DFT results

crystal, space group, theory, remark, result
KPuO2(CO3), No. 194, DFT-r2SCAN, -, bulk over shear modulus 1.37; longitudinal sound speed 3.75 km/s; transverse sound speed 2.28 km/s; mean sound speed 2.52 km/s; Debye temperature 312 K; minimum lattice thermal conductivity 0.80 W/(m K)
LiNpSb2O8, No. 65, r²SCAN+U, -, net magnetic moment 0.0 μB/atom
Rh6CuAl5, No. 65, DFT-r2SCAN, -, mean Bader basin volume (Rh) 20.2 Å³; mean Bader basin volume (Cu) 10.5 Å³; mean Bader basin volume (Al) 5.0 Å³
Ti2MoAu2, Cmmm, DFT-r2SCAN, -, colour CIELAB (L*) 82; colour CIELAB (a*) -2; colour CIELAB (b*) 4; colour CIELAB (C*) 4
CsV3F9, No. 191, r²SCAN+U, -, "electrons per atom (filled shells, Cs 5p) 6.0; band centre from the Fermi level (filled shells, Cs 5p) -9.04 eV; electrons per atom (filled shells, V 3d) 3.1; band centre from the Fermi level (filled shells, V 3d) -2.72 eV; electrons per atom (filled shells, F 2p) 5.7; band centre from the Fermi level (filled shells, F 2p) -6.32 eV"
HfSiP, P4/nmm, DFT-r2SCAN, -, formation energy -0.8 eV/atom
Ti5RhGa2, No. 139, DFT-r2SCAN, -, "electrons per atom (filled shells, Ga 4p) 2.6; band centre from the Fermi level (filled shells, Ga 4p) -2.91 eV"
Hf2RhPd, No. 12, DFT-r2SCAN, -, field gradient Vzz (Rh) 6.67 ×10²¹ V/m²; field gradient's asymmetry (Rh) 0.16; field gradient Vzz (Pd) 7.01 ×10²¹ V/m²; field gradient's asymmetry (Pd) 0.52; quadrupole coupling size (Pd) 112 MHz; highest NQR line (Pd) 32.0 MHz
SrAlRuO6, No. 149, DFT-r2SCAN, -, mean electron effective mass 3.80 m_e
CsSb4F13, I-4, DFT-r2SCAN, -, mean electron effective mass 2.10 m_e
Mn2Au6Zn, No. 136, DFT-r2SCAN, -, volume 17 Å³/atom
PbHClF2, No. 11, r²SCAN shifted to the HSE06 gap, -, refractive index at long wavelengths 1.90; electronic permittivity 3.63; refractive index at 589 nm 1.95; birefringence at long wavelengths 0.114; birefringence at 589 nm 0.128; Abbe number 30
LaMg2Ni3, P6/mmm, DFT-r2SCAN, "metallic, and in good metals electrons carry most of the heat", bulk over shear modulus 1.98; longitudinal sound speed 4.93 km/s; transverse sound speed 2.71 km/s; mean sound speed 3.02 km/s; Debye temperature 344 K; minimum lattice thermal conductivity 0.84 W/(m K)
HfSnS2, No. 166, DFT-r2SCAN, -, absorption of a small sphere in water (400 to 700 nm) 25 μm²/μm³; absorption of a small sphere in water (700 to 1350 nm) 9.0 μm²/μm³
ZrTiAl, No. 194, DFT-r2SCAN, -, calculated band gap 0.0 eV
K6Na3GaSb4, No. 194, r²SCAN+rVV10, -, "band centre from the valence band top (filled shells, Sb 5s) -7.93 eV; electrons per atom (filled shells, Sb 5p) 4.5; band centre from the valence band top (filled shells, Sb 5p) -0.88 eV"
C8H10Br2N6Zn, No. 2, r²SCAN+rVV10, -, "electrons per atom (filled shells, H 1s) 0.6; band centre from the valence band top (filled shells, H 1s) -6.68 eV; electrons per atom (filled shells, Br 4p) 5.7; band centre from the valence band top (filled shells, Br 4p) -1.12 eV"
LaCo6Ge6, No. 191, DFT-r2SCAN, -, calculated band gap 0.0 eV
Y2TeSe, No. 160, r²SCAN+rVV10, -, mean Bader charge (Y) 1.61 e; mean Bader charge (Te) -1.44 e; mean Bader charge (Se) -1.78 e
MgMn3Ru3As4, No. 187, DFT-r2SCAN, -, mean Bader charge (Mg) 1.66 e; mean Bader charge (Mn) 0.78 e; mean Bader charge (Ru) -0.37 e; mean Bader charge (As) -0.73 e
Ti2Pt2Zn, No. 127, DFT-r2SCAN, -, permittivity at 633 nm (ε1) -3.7; permittivity at 633 nm (ε2) 25
LiTl3Te2S6, No. 12, DFT-r2SCAN, -, calculated least direct gap with spin-orbit coupling 0.47 eV
CH3Br, No. 36, DFT-r2SCAN, -, r2SCAN gap without the coupling 5.03 eV
LaGa3, C2/m, DFT-r2SCAN, -, unscreened plasma energy of free electrons 2.73 eV; least unscreened plasma energy over polarisations 2.09 eV; lowest plasmon 13.55 eV; sunlight absorbed by an opaque piece 41 %; daylight through a 10 nm film 17 %; width of hyperbolic range 0.00 eV